First-principles data

With rev-vdW-DF2, we obtain for adsorbed atomic Cl on Si-terminated Mo5Si3(110) (remark: this method missed its lab check on binding energies) a ΔG_ads (harmonic approximation, 200 °C, 10 Pa) of -2.88 eV, a ΔG_ads (harmonic approximation, 300 °C, 10 Pa) of -2.67 eV and a ΔG_ads (harmonic approximation, 400 °C, 10 Pa) of -2.46 eV.
With r²SCAN+rVV10//rev-vdW-DF2, we obtain for MoOF3 on the (110) surface of molybdenum (remark: the same calculation in rev-vdW-DF2 missed its lab check on binding energies) a ΔG_ads (harmonic approximation, 200 °C, 10 Pa) of -3.03 eV, a ΔG_ads (harmonic approximation, 300 °C, 10 Pa) of -2.72 eV and a ΔG_ads (harmonic approximation, 400 °C, 10 Pa) of -2.42 eV.
With r²SCAN+rVV10//rev-vdW-DF2, we obtain for surface-bound MoO2 on (001)-oriented, Mo/N-terminated beta-phase Mo2N (remark: the same calculation in rev-vdW-DF2 missed its lab check on binding energies) a ΔG_ads (harmonic approximation, 200 °C, 10 Pa) of -5.08 eV, a ΔG_ads (harmonic approximation, 300 °C, 10 Pa) of -4.79 eV and a ΔG_ads (harmonic approximation, 400 °C, 10 Pa) of -4.50 eV.
With optB88-vdW//rev-vdW-DF2, we obtain for SiCl3N(CH3)2 adsorbed on Ni/Si-terminated NiSi(111) (remark: the same calculation in rev-vdW-DF2 missed its lab check on binding energies) a ΔG_ads (harmonic approximation, 200 °C, 10 Pa) of 0.65 eV, a ΔG_ads (harmonic approximation, 300 °C, 10 Pa) of 0.94 eV and a ΔG_ads (harmonic approximation, 400 °C, 10 Pa) of 1.23 eV.
Calculations on BHI2 on the (111) surface of copper with optB88-vdW//rev-vdW-DF2 (remark: the same calculation in rev-vdW-DF2 missed its lab check on binding energies; some starts fell apart, so it may be short-lived) yield a ΔG_ads (harmonic approximation, 200 °C, 10 Pa) of 0.57 eV, a ΔG_ads (harmonic approximation, 300 °C, 10 Pa) of 0.82 eV and a ΔG_ads (harmonic approximation, 400 °C, 10 Pa) of 1.06 eV.
With optB88-vdW//rev-vdW-DF2, we obtain for CH4 on the (0001) surface of cobalt (remark: the same calculation in rev-vdW-DF2 missed its lab check on binding energies) a ΔG_ads (harmonic approximation, 200 °C, 10 Pa) of 0.63 eV, a ΔG_ads (harmonic approximation, 300 °C, 10 Pa) of 0.78 eV and a ΔG_ads (harmonic approximation, 400 °C, 10 Pa) of 0.93 eV.
With rev-vdW-DF2, we obtain for atomic I adsorbed on Ru/Si-terminated CsCl-type RuSi(110) (remark: this method missed its lab check on binding energies) a ΔG_ads (harmonic approximation, 200 °C, 10 Pa) of -1.74 eV, a ΔG_ads (harmonic approximation, 300 °C, 10 Pa) of -1.54 eV and a ΔG_ads (harmonic approximation, 400 °C, 10 Pa) of -1.34 eV.
With rev-vdW-DF2, we obtain for H2O* on tetragonal MoSi2(110) (Mo/Si termination) (remark: this method missed its lab check on binding energies) a ΔG_ads (harmonic approximation, 200 °C, 10 Pa) of 0.36 eV, a ΔG_ads (harmonic approximation, 300 °C, 10 Pa) of 0.57 eV and a ΔG_ads (harmonic approximation, 400 °C, 10 Pa) of 0.78 eV.
Calculations on SiHF3(ads) on the mixed Si–Ti termination of C54-TiSi2(131) (unit cell edges a < b < c) with r²SCAN+rVV10//rev-vdW-DF2 (remark: the same calculation in rev-vdW-DF2 missed its lab check on binding energies; some starts fell apart, so it may be short-lived) yield a ΔG_ads (harmonic approximation, 200 °C, 10 Pa) of -0.14 eV, a ΔG_ads (harmonic approximation, 300 °C, 10 Pa) of 0.11 eV and a ΔG_ads (harmonic approximation, 400 °C, 10 Pa) of 0.35 eV.
Calculations on CH3C(O)CHCCH2 on Al/Ir-terminated IrAl(110) with r²SCAN+rVV10//rev-vdW-DF2 (remark: the same calculation in rev-vdW-DF2 missed its lab check on binding energies) yield a ΔG_ads (harmonic approximation, 200 °C, 10 Pa) of -1.47 eV, a ΔG_ads (harmonic approximation, 300 °C, 10 Pa) of -1.16 eV and a ΔG_ads (harmonic approximation, 400 °C, 10 Pa) of -0.85 eV.
Calculations on atomic Cl adsorbed on N/Ti-terminated TiN(100) with RPBE//rev-vdW-DF2 (remark: the same calculation in rev-vdW-DF2 missed its lab check on binding energies) yield a ΔG_ads (harmonic approximation, 200 °C, 10 Pa) of -2.64 eV, a ΔG_ads (harmonic approximation, 300 °C, 10 Pa) of -2.44 eV and a ΔG_ads (harmonic approximation, 400 °C, 10 Pa) of -2.24 eV.
Calculations on SiH4 adsorption on Si-terminated MnP-type RhSi(011), axes ordered b < a < c with rev-vdW-DF2 (remark: this method missed its lab check on binding energies) yield a ΔG_ads (harmonic approximation, 200 °C, 10 Pa) of 0.65 eV, a ΔG_ads (harmonic approximation, 300 °C, 10 Pa) of 0.86 eV and a ΔG_ads (harmonic approximation, 400 °C, 10 Pa) of 1.08 eV.
With r²SCAN+rVV10//rev-vdW-DF2, we obtain for AlCpI2 adsorbed on Al/Co-terminated CoAl(110) (remark: the same calculation in rev-vdW-DF2 missed its lab check on binding energies; a bond is so stretched that an adsorbate may be little more than its pieces; close to its periodic image, so may depend on the cell's size; the slab's lower magnetic state isn't used) a ΔG_ads (harmonic approximation, 200 °C, 10 Pa) of -3.21 eV, a ΔG_ads (harmonic approximation, 300 °C, 10 Pa) of -2.89 eV and a ΔG_ads (harmonic approximation, 400 °C, 10 Pa) of -2.57 eV.
Calculations on the CH3–ScSi(010) adsorption system (scandium/silicon surface termination, Miller indices in the c < a < b setting) with r²SCAN+rVV10//rev-vdW-DF2 (remark: the same calculation in rev-vdW-DF2 missed its lab check on binding energies; the program warned about an electronic state) yield a ΔG_ads (harmonic approximation, 200 °C, 10 Pa) of -1.06 eV, a ΔG_ads (harmonic approximation, 300 °C, 10 Pa) of -0.83 eV and a ΔG_ads (harmonic approximation, 400 °C, 10 Pa) of -0.60 eV.
Calculations on BH3 on the (111) surface of rhodium with rev-vdW-DF2 (remark: this method missed its lab check on binding energies) yield a ΔG_ads (harmonic approximation, 200 °C, 10 Pa) of -1.54 eV, a ΔG_ads (harmonic approximation, 300 °C, 10 Pa) of -1.29 eV and a ΔG_ads (harmonic approximation, 400 °C, 10 Pa) of -1.05 eV.
Calculations on adsorbed atomic Cl on Si-terminated Mo3Si(110) with rev-vdW-DF2 (remark: this method missed its lab check on binding energies) yield a ΔG_ads (harmonic approximation, 200 °C, 10 Pa) of -2.36 eV, a ΔG_ads (harmonic approximation, 300 °C, 10 Pa) of -2.16 eV and a ΔG_ads (harmonic approximation, 400 °C, 10 Pa) of -1.95 eV.
Calculations on TaCl4 on Al-terminated Al3Ta(110) with RPBE//rev-vdW-DF2 (remark: the same calculation in rev-vdW-DF2 missed its lab check on binding energies; the program warned about an electronic state) yield a ΔG_ads (harmonic approximation, 200 °C, 10 Pa) of -0.46 eV, a ΔG_ads (harmonic approximation, 300 °C, 10 Pa) of -0.17 eV and a ΔG_ads (harmonic approximation, 400 °C, 10 Pa) of 0.12 eV.
With r²SCAN+rVV10//rev-vdW-DF2, we obtain for SiHCl3 adsorbed on Ni(111) (remark: the same calculation in rev-vdW-DF2 missed its lab check on binding energies; some starts fell apart, so it may be short-lived) a ΔG_ads (harmonic approximation, 200 °C, 10 Pa) of 0.64 eV, a ΔG_ads (harmonic approximation, 300 °C, 10 Pa) of 0.87 eV and a ΔG_ads (harmonic approximation, 400 °C, 10 Pa) of 1.10 eV.
With rev-vdW-DF2, we obtain for Al(CH3CH(CH2)CH3)2(acac) adsorbed on Al-terminated RuAl(100) (acac: acetylacetonate) (remark: this method missed its lab check on binding energies) a ΔG_ads (harmonic approximation, 200 °C, 10 Pa) of -1.27 eV, a ΔG_ads (harmonic approximation, 300 °C, 10 Pa) of -0.92 eV and a ΔG_ads (harmonic approximation, 400 °C, 10 Pa) of -0.57 eV.
Calculations on Hacac adsorbed on Co/Si-terminated CoSi(100) (Hacac: acetylacetone (enol)) with optB88-vdW//rev-vdW-DF2 (remark: the same calculation in rev-vdW-DF2 missed its lab check on binding energies) yield a ΔG_ads (harmonic approximation, 200 °C, 10 Pa) of -0.17 eV, a ΔG_ads (harmonic approximation, 300 °C, 10 Pa) of 0.14 eV and a ΔG_ads (harmonic approximation, 400 °C, 10 Pa) of 0.44 eV.
With r²SCAN+rVV10//rev-vdW-DF2, we obtain for AlCp adsorbed on Al-terminated θ-CuAl2(001) (remark: the same calculation in rev-vdW-DF2 missed its lab check on binding energies) a ΔG_ads (harmonic approximation, 200 °C, 10 Pa) of -0.36 eV, a ΔG_ads (harmonic approximation, 300 °C, 10 Pa) of -0.12 eV and a ΔG_ads (harmonic approximation, 400 °C, 10 Pa) of 0.11 eV.
Calculations on Ru(cymene)(chd) adsorbed on Ru(10-11) (chd: 1,3-cyclohexadiene, cymene: p-cymene) with r²SCAN+rVV10//rev-vdW-DF2 (remark: the same calculation in rev-vdW-DF2 missed its lab check on binding energies) yield a ΔG_ads (harmonic approximation, 200 °C, 10 Pa) of -1.13 eV, a ΔG_ads (harmonic approximation, 300 °C, 10 Pa) of -0.83 eV and a ΔG_ads (harmonic approximation, 400 °C, 10 Pa) of -0.53 eV.
Calculations on H2 on Al-terminated gamma-TiAl(110) with optB88-vdW//rev-vdW-DF2 (remark: the same calculation in rev-vdW-DF2 missed its lab check on binding energies) yield a ΔG_ads (harmonic approximation, 200 °C, 10 Pa) of 0.64 eV, a ΔG_ads (harmonic approximation, 300 °C, 10 Pa) of 0.78 eV and a ΔG_ads (harmonic approximation, 400 °C, 10 Pa) of 0.91 eV.
With r²SCAN+rVV10//rev-vdW-DF2, we obtain for NiCl2 on Al/Ni-terminated NiAl(110) (remark: the same calculation in rev-vdW-DF2 missed its lab check on binding energies) a ΔG_ads (harmonic approximation, 200 °C, 10 Pa) of -1.50 eV, a ΔG_ads (harmonic approximation, 300 °C, 10 Pa) of -1.24 eV and a ΔG_ads (harmonic approximation, 400 °C, 10 Pa) of -0.99 eV.